{"compound": "F6 Hf1 Mg1", "space_group": "No. 149", "method": "PBE0", "magnetic moment [μ_B/atom]": 0.0}
{"compound": "Mn2S3", "space_group": "R-3c", "method": "r²SCAN", "magnetic moment [μ_B/atom]": 1.6}
{"compound": "tetragonal spinel MgMn2O4", "lab value": "MgMn2O4 (phase not stated): saturation moment per atom 0.029 μB (4.2 K, approximate)", "method": "r2SCAN+U+rVV10", "magnetic moment [μ_B/atom]": 0.0}
{"compound": "RuC3O4Br2", "space_group": "Cm", "method": "r2SCAN+rVV10", "magnetic moment [μ_B/atom]": 0.0}
{"compound": "Cs2 F13 Mn4", "space_group": "No. 1", "method": "GGA-PBE", "magnetic moment [μ_B/atom]": 0.9}
{"compound": "Cl2 O1 Ti1", "space_group": "No. 44", "method": "r2SCAN+rVV10", "magnetic moment [μ_B/atom]": 0.0}
{"compound": "Ga1 Ge5 Mn6 Sc1", "space_group": "No. 187", "method": "r²SCAN", "magnetic moment [μ_B/atom]": 0.0}
{"compound": "Ba3 Mn1 O4", "space_group": "No. 2", "method": "r2SCAN+U", "magnetic moment [μ_B/atom]": 0.0}
{"compound": "Eu1 Na1 O4 P1", "space_group": "No. 82", "method": "r²SCAN", "magnetic moment [μ_B/atom]": 1.0}
{"compound": "Ag1 Bi1 S2", "space_group": "No. 152", "method": "GGA-PBE", "magnetic moment [μ_B/atom]": 0.0}
{"compound": "Ge1 Hf2 O6", "space_group": "No. 13", "method": "r²SCAN", "magnetic moment [μ_B/atom]": 0.0}
{"compound": "LaYSe2", "space_group": "R-3m", "method": "r²SCAN", "magnetic moment [μ_B/atom]": 0.0}